Computed values

Compound & Space group & System & Theory & Remark & Result & experiment \\
\hline
NbW2MoSe8 & Imm2 & P substituting for Se (site 1 of 4), 6.25% P & optB88-vdW & doubtful & density of states within about 0.4 eV of the Fermi energy 0.399 states/eV per atom & - \\
rhombohedral B$_2$AsSb(11-20) surface & R3m, rhombohedral & 3.5 Å film & RPBE & - & calculated bandgap 1.1 eV & - \\
tetragonal NbTi$_2$N$_3$(001) surface & I4/mmm, tetragonal & 6.4 Å film & PET-OMat-S (machine-learned potential) & - & surface formation energy 1.1 J/m² & - \\
BiBr3 & C2/m & - & r2SCAN+D3(BJ) & - & average spacing between adjacent layers 6.434 Å & - \\
kyanite (Al$_2$SiO$_5$) & - & Cd incorporated on the Al sublattice (site 3 of 4), 1 in 8 & MACE-MPA-0+D3(BJ) (machine-learned potential) & - & energy of substitution 7.1 eV & - \\
orthorhombic CaSrGe(001) surface & Pnma, orthorhombic & 9.2 Å film & GGA-PBE & - & ionization potential (IP) 2.5 eV & - \\
Sn$_2$Ge$_2$Te$_5$Se$_3$ & - & free-standing 2D crystal & HSE & - & calculated bandgap 0.0 eV & - \\
orthorhombic AlSc$_3$N$_4$ & Pmmm, orthorhombic & under +0.75% of biaxial strain in the (100) plane ({110} on the underlying cubic axes) & HSE & - & calculated largest E$_g$ near the Fermi energy 1.363 eV; calculated energy separation between the highest filled and lowest empty states 1.363 eV & - \\
monoclinic Cd$_2$ZnMgO$_4$ & Pm, monoclinic & - & WC & - & formation enthalpy -1.6 eV/atom & - \\
zinc-blende GaSb(110) surface & F-43m, cubic & 13.0 Å film & HSE & - & electron affinity 3.8 eV & electron affinity = 4.06 eV (single crystal, (110) face, photoelectric threshold minus gap) \\
tetragonal Pb$_2$Rh(101) surface & I4/mcm, tetragonal & 11.0 Å film & GGA-PBEsol & - & workfunction 4.1 eV & - \\
trigonal Ga$_2$TeSe & P3m1, trigonal & free-standing 2D crystal, 1 layer & r2SCAN+D3(BJ) & doubtful: it includes the strain energy of another functional's geometry & formation enthalpy -0.5 eV/atom & - \\
cubic AlN(110) surface & F-43m, cubic & 12.4 Å film & r²SCAN & - & mean nearest-neighbor separation 1.854 Å; film thickness (nucleus to nucleus) 10.77 Å; separation of the closest pair of atoms 1.779 Å & - \\
Pd & Fm-3m & (001) surface, 7.8 Å film & GGA-PBE & - & workfunction 5.1 eV & Pd (Fm-3m): work function = 5.22 eV (polycrystal, photoelectric effect) \\
orthorhombic In$_3$AgAu$_7$Ni$_5$ & Amm2, orthorhombic & As incorporated on the In sublattice (next to 10 Au and 2 Ni), 1 in 6 & PET-OMAD-S (machine-learned potential) & - & energy of substitution 1.0 eV & - \\
monoclinic Cu$_7$AgO$_4$ & P2/m, monoclinic & Cl incorporated on the O sublattice (4-fold site), 1 in 8 & GGA-PBEsol & - & average nearest-neighbor distance at the 4-coordinate dopant site 2.403 Å; relative variation of the volume per atom 2.469 % & - \\
monoclinic Ge$_2$SeTe & P2$_1$/m, monoclinic & - & rev-vdW-DF2 & - & calculated direct gap E$_g$,dir 0.291 eV & - \\
monoclinic Ga$_2$InSc$_3$N$_6$ & C2/m, monoclinic & - & GGA-PBEsol & - & shear modulus (VRH average) 106.9 GPa; Young's modulus E in the Hill approximation 274.1 GPa; highest phonon frequency at q = 0 for the cell used in the calculation 635.9 cm^-1; E$_{mix}$ (ref. ScInN$_2$ and ScGaN$_2$, both R-3m) 22.08 meV/atom; VRH Poisson's ratio 0.282; polycrystalline longitudinal sound velocity 7.623 km/s & - \\
MnP-type WP(100) surface & - & 14.2 Å film & rSCAN & - & density of states within about 0.2 eV of the Fermi energy 0.438 states/eV per atom & - \\
cubic Ti$_3$ScN$_4$ & Pm-3m, cubic & - & GGA-PBE & - & density of states within about 0.4 eV of the Fermi energy 0.400 states/eV per atom & - \\
Si2GeSn & P3m1 & neutral H interstitial, 36-atom cell, from the pure elements & GGA-PBEsol & doubtful: it includes the strain energy of another functional's geometry & E$_{form}$ 0.9 eV & - \\
orthorhombic ZrHfO$_4$(100) surface & Cmmm, orthorhombic & 3.4 Å film & GGA-PBE & - & surface formation energy 2.0 J/m² & - \\
Mo$_2$W$_2$S$_5$Se$_3$ & - & I incorporated on the Se sublattice (site 2 of 3) in a sheet, 11.1% I & r²SCAN & doubtful & ionization potential (IP) 4.3 eV & - \\
tetragonal CoLiAs & P4/nmm, tetragonal & Ga incorporated on the Li sublattice, 12.5% Ga & GGA-PBEsol & - & density of states within about 0.4 eV of the Fermi energy 0.666 states/eV per atom; spin polarization around the Fermi energy 7.50 %; total magnetic moment per cell 1.497 μB; highest spin magnetic moment among all atomic sites 0.196 μB & - \\